DFT-r2SCAN gives the (10-11) Co₂Pd₃ surface in R-3m (6.9 Å film) a γ_surf of 1.79 J m⁻².
PET-OMat-S (machine-learned potential) gives the (11-20) ZrMo₂SiC₄ surface in P3m1 (8.5 Å film) a γ_surf of 1.81 J m⁻².
DFT-PBEsol gives the (110) Ag₅Ga₄ surface in I4/mmm (14.0 Å film) a γ_surf of 0.60 J m⁻².
MS-B86bl predicts that the (100) TiPdNiAu surface in I-4m2 (7.7 Å film) (remark: doubtful: it includes the strain energy of another functional's geometry) has a γ_surf of 2.09 J m⁻².
rev-vdW-DF2 gives the (110) B2 LiTl surface (16.9 Å film) (remark: doubtful: it includes the strain energy of another functional's geometry) a γ_surf of 0.57 J m⁻².
EAM (force field) gives the (100) Pd₈Au surface in I4/mmm (12.4 Å film) a γ_surf of 1.71 J m⁻².
DFT-r2SCAN predicts that the (11-20) Nb₄GaC₂P surface in P-6m2 (4.8 Å film) has a γ_surf of 2.45 J m⁻².
SevenNet-0 (machine-learned potential) predicts that the (001) Hf₂Ti₂N₃ surface in C2/m (10.1 Å film) has a γ_surf of 1.53 J m⁻².
r2SCAN+SOC predicts that the (100) surface of CaRh2Ge2 in P4/nmm (6.3 Å film) (remark: doubtful: it includes the strain energy of another functional's geometry) has a γ_surf of 1.23 J m⁻².
DFT-r2SCAN gives the (010) surface of La2CoPtO6 in P21/c (11.6 Å film) (remark: doubtful) a γ_surf of 1.27 J m⁻².
DFT-PBEsol gives the (11-20) Ag₃Cu surface in R-3m (5.6 Å film) a γ_surf of 1.25 J m⁻².
MACE-MPA-0 (machine-learned potential) predicts that the (11-20) PtAg₃ surface in R-3m (8.4 Å film) has a γ_surf of 1.07 J m⁻².
DFT-r2SCAN predicts that the (10-10) EuHgPb surface in P6₃mc (8.6 Å film) (remark: doubtful: it includes the strain energy of another functional's geometry) has a γ_surf of 0.79 J m⁻².
DFT-r2SCAN gives the (10-10) Co₃Zn surface in R-3m (5.1 Å film) a γ_surf of 2.11 J m⁻².
SevenNet-0 (machine-learned potential) predicts that the (101) surface of Tl2MnCl2Br4 in I4/mmm (22.8 Å film) has a γ_surf of -0.01 J m⁻².
DFT-r2SCAN gives the (100) Fe₃Ir surface in Pmmn (4.0 Å film) (remark: doubtful) a γ_surf of 2.10 J m⁻².
DFT-PBEsol predicts that the (110) ordered SrMg₀.₅Zn₀.₅ surface in P4/mmm (5.5 Å film) has a γ_surf of 0.52 J m⁻².
DFT-r2SCAN gives the (110) surface of K2LiInAs2 in Cmce (4.9 Å film) a γ_surf of 0.51 J m⁻².
MS-PBEl predicts that the (110) surface of TiPdZnAl in F-43m (6.5 Å film) (remark: doubtful: it includes the strain energy of another functional's geometry) has a γ_surf of 1.50 J m⁻².
optB88-vdW gives the (100) TaNi₄Ga surface in C2/m (8.5 Å film) (remark: doubtful: it includes the strain energy of another functional's geometry) a γ_surf of 2.08 J m⁻².
DFT-r2SCAN gives the (100) Fe₅Ni₇ surface in C2/m (15.8 Å film) a γ_surf of 2.52 J m⁻².
HISS predicts that the (010) surface of Mg5Rh6Sn in Cmmm (13.1 Å film) (remark: doubtful: it includes the strain energy of another functional's geometry) has a γ_surf of 1.79 J m⁻².
r2SCAN+SOC gives the (001) Pt₂Cu surface in Cmcm (7.7 Å film) a γ_surf of 2.09 J m⁻².
DFT-PBEsol gives the (100) ordered FrBr₀.₈I₀.₂ surface in Immm (5.2 Å film) a γ_surf of 0.14 J m⁻².
DFT-PBEsol predicts that the (100) surface of MnCo3 in I4/mmm (5.2 Å film) has a γ_surf of 3.23 J m⁻².
AM05 gives the (110) TiAuAl surface in I4mm (8.3 Å film) (remark: doubtful: it includes the strain energy of another functional's geometry) a γ_surf of 1.76 J m⁻².
DFT-HSE06 gives the (100) strontium lanthanum gallate surface in I4mm (7.7 Å film) a γ_surf of 1.05 J m⁻².
DFT-PBEsol predicts that the (11-20) GaAl₂BP₄ surface in P3m1 (3.7 Å film) has a γ_surf of 0.56 J m⁻².
PET-OMAD-S (machine-learned potential) predicts that the (010) Sc₄N₂Se₃ surface in C2/m (3.7 Å film) has a γ_surf of 0.80 J m⁻².
r2SCAN+SOC gives the (100) ZrCd surface in P4/nmm (9.2 Å film) a γ_surf of 1.49 J m⁻².
DFT-r2SCAN gives the (001) K₂RuBr₆ surface in C2/m (11.8 Å film) a γ_surf of 0.09 J m⁻².
DFT-HSE06 gives the (100) KHSe₃ surface in P-1 (12.6 Å film) (remark: doubtful: it includes the strain energy of another functional's geometry) a γ_surf of 0.10 J m⁻².